Calculated properties

r²SCAN predicts that TiMoCN (P3m1) has a density of states within about 0.4 eV of the Fermi energy of 0.652 states/eV per atom.
GGA-PBE predicts that a substitutional nickel impurity at the chromium site (Ni_Cr) in rhombohedral CrZr2HfN4 (R3m) (1/4 substitution) has an a-axis length of 3.208 angstrom, a lattice constant c of 30.48 angstrom, a mean distance between the dopant and its 6 nearest neighbours of 2.307 angstrom and a volume change per atom of 1.439 %.
r2SCAN+rVV10 predicts that MgP2SnS6 (C2) has an a-axis length of 6.320 angstrom, a lattice parameter b of 10.98 angstrom, a lattice constant c of 6.857 angstrom, a density ρ of 2.904 g cm⁻³, an average nearest-neighbour interatomic distance of 2.177 angstrom and a β (conventional cell) of 107.2 °.
GGA-PBE gives the (100) surface of PtNiGeSi (P21) (4.9 Å film) an E_surf of 0.58 J/m².